First-principles data

* Al2PAs (R3m): r2SCAN electron effective mass 0.32 mₑ
* monoclinic SnSSe (No. 8), 2D sheet, number of layers: 2: PBE+D3 (remark: doubtful) electron effective mass 0.33 mₑ
* trigonal InGaSeTe (No. 156), 2D sheet, number of layers: 2: PBE+D3 electron effective mass 0.13 mₑ
* InSe (R3m), sheet, 1 layer: PBEsol+D3 electron effective mass 0.17 mₑ
* monoclinic YSc₂AlN₄ (No. 10): PBEsol (remark: doubtful: the gap is so narrow that the bands may be inverted) electron effective mass 0.19 mₑ
* alpha-GeSe (Pnma), sheet, 2 layers: rev-vdW-DF2 (remark: doubtful) electron effective mass 0.17 mₑ
* monoclinic Nb₂Se₃SBr₄ (No. 8): SCAN (remark: doubtful) electron effective mass 1.41 mₑ
* cubic Ca₂ZrTiO₆ (No. 225): mBJ electron effective mass 0.75 mₑ
* Ba4Ge2Se4TeS3 (Pm): r2SCAN electron effective mass 0.57 mₑ
* Pb2ZrTiO6 (Pmm2): PBE (remark: doubtful) electron effective mass 1.15 mₑ
* monoclinic LaYTaNbO₈ (No. 5): LDA (remark: doubtful) electron effective mass 1.43 mₑ
* hexagonal CsRbZn₂Br₆ (No. 187): PBEsol electron effective mass 0.72 mₑ
* orthorhombic HfZrTiGeO₈ (No. 47): mBJ electron effective mass 0.56 mₑ
* monoclinic ScIn₂AlN₄ (No. 8): r2SCAN+SOC electron effective mass 0.22 mₑ
* rhombohedral YAlO₃ (yttrium orthoaluminate) (No. 155): rSCAN electron effective mass 0.53 mₑ
* tetragonal Ag₆Cr₂O₈BrCl (No. 99): LDA electron effective mass 1.74 mₑ